Computed values

When gaseous GeCl3(OCH2CF3) (name: trichloro(2,2,2-trifluoroethoxy)germane) is calculated with ωB97X-D3(BJ), the shortest center-to-ligand Ge-Cl distance is 2.105 angstrom, the longest Ge–Cl distance from the central atom to a ligand is 2.115 angstrom, the Ge–O distance is 1.753 angstrom, the narrowest Cl–Ge–Cl angle is 109 degrees, the θ_max(Cl–Ge–Cl) is 110 degrees and the minimum Cl-Ge-O angle is 106 degrees. We ran PBEsol on HSE06 geometries on a Si dangling bond (backed by three Si, a centre of the Pb family) (charge 0; spin moment 1 μB; 0.8 Å into the Si from the interface; nearest its centre are Si at 0.0 Å, Si at 2.3 Å and Si at 2.3 Å) in a stack of SiO2/Si(110) (remark: atoms' shifts narrowly missed their lab check; one small model of the interface) and found that its initial-state contribution to the defect-induced Si 2p binding-energy shift ΔE_B, averaged over 6 atoms at a distance of 3.8 Å from the defect center is 0.01 eV, its initial-state shift in the 1s binding energy of one oxygen atom caused by the defect centered 3.9 Å away is -0.01 eV and its initial-state shift in the 2p binding energy of one silicon atom caused by the defect centered 3.9 Å away is 0.00 eV. We ran LAK on r2SCAN geometries on a Ga atom (bonded to 4 O; 3.10 Å from the defect) at an O vacancy (charge +2; the missing O was bonded to 1 In, 1 Ga and 1 Zn; nearest metals In at 1.7 Å, Zn at 2.1 Å, Zn at 3.0 Å, Ga at 3.1 Å and Ga at 3.4 Å) in InGaZnO4 (amorphous) (remark: such values missed their lab check; a learned potential made the glass; includes a lasting rearrangement of the glass) and found that its ⁷¹Ga quadrupolar coupling constant C_Q is 28.7 MHz. We ran r2SCAN+rVV10 on a Ti atom (bonded to 4 I, and to 2 O of the surface) of intact adsorbed TiI4 on non-crystalline SiO2 carrying 4.1 OH per nm² of surface (coverage 0.69 × 10¹⁴ cm⁻²) (remark: one small patch, and a learned potential made the glass; the surface is metastable, as it has a lower form) and found that its smallest bonded Ti–I distance is 2.57 angstrom, its maximum Ti–I bond length is 2.72 angstrom, its shortest Ti(adsorbate)–O(surface) bond length is 2.21 angstrom, its longest Ti–O bond length to the surface is 2.26 angstrom and its vertical distance above the highest heavy atom of the adsorbate-free surface is 0.9 angstrom. When intact adsorbed NH2 on Ru(0001) slab with H adatoms in threefold fcc sites at full monolayer coverage (coverage 0.99 × 10¹⁴ cm⁻²) is calculated with r2SCAN on r2SCAN+rVV10 geometries (remark: at best metastable, as a reacted form is lower; a bond of the surface opens), the work function with the adsorbate present is 4.48 eV. When BH2Cl adsorbed on Mo(111) is calculated with detailed balance with unit sticking on rev-vdW-DF2 (remark: this method missed its lab check on binding energies; some starts fell apart, so it may be short-lived), the desorption rate constant at 200 °C, log10(k/s⁻¹) is -10.1, the desorption rate constant at 300 °C, log10(k/s⁻¹) is -5.4 and the desorption rate constant at 400 °C, log10(k/s⁻¹) is -2.2. When an O atom (neighbours In at 2.12 Å (which has 4 O), In at 2.16 Å (5 O), In at 2.19 Å (5 O), In at 2.55 Å (5 O); 2.62 Å from the defect) at interstitial H (charge -1; as H on metal; nearest metals In at 1.8 Å, In at 2.0 Å, In at 2.8 Å, In at 3.2 Å and In at 3.3 Å) in In2O3 (amorphous) is calculated with HSE06 ΔSCF on r2SCAN geometries (remark: not checked against measurements; a learned potential made the glass; usually not the lowest form at this charge; without the cell's charged background, about 0.2 eV higher per unit of positive charge), the O 1s BE shift vs. mean O BE of the defect-free film is -0.23 eV. When a surface Hf atom (bonded to 6 O, and to Br of the adsorbate; 2.0 Å below the adsorbate-free surface's top heavy atom) beside reacted HBr (split into Br (on Hf) and H (on O)) on hydroxylated (-111) face of monoclinic-phase HfO2 bearing 2.3 terminal and 2.3 bridging OH groups per square nanometer (coverage 0.76 × 10¹⁴ cm⁻²) is calculated with r2SCAN on r2SCAN+rVV10 geometries (remark: other products may be lower), the Bader charge on Hf in the ground state is 2.60 e and the Q_Bader of Hf (final state, incl. core-hole charge) is 2.71 e.